Calculated properties

PBE gives double perovskite LiLa2RuO6 a shortest distance from Ru to its first shell of neighbours of 1.969 Å and a longest distance from Ru to its first shell of neighbours of 1.980 Å.
PBEsol predicts that RuCo2Cu (space group #12) (remark: not the ground state) has a shortest distance from Ru to its first shell of neighbours of 2.509 Å and a longest distance from Ru to its first shell of neighbours of 2.530 Å.